{"formula": "LuSc2InGaN5", "sg": "Imm2", "xc": "SevenNet-0+D3(BJ) (machine-learned potential)", "atomic volume [A^3/atom]": 11.6}
{"formula": "Te2SbAsI2", "sg": "Pm", "xc": "HSE06+D3(BJ)", "atomic volume [A^3/atom]": 32.3}
{"formula": "La2OS2", "sg": "Ibam", "xc": "r²SCAN+D3(BJ)", "relative permittivity εr (electronic contribution, averaged over directions)": 5.838, "orientationally averaged refractive index in the long-wavelength limit": 2.416}
{"formula": "ordered GeS0.2Se0.6Te0.2", "sg": "R3m", "case": "-1% equibiaxial strain in (0001)", "xc": "PET-OMAD-S (machine-learned potential)", "remark": "without LO-TO splitting", "maximum zone-center phonon frequency (no LO-TO splitting) [cm^-1]": 250}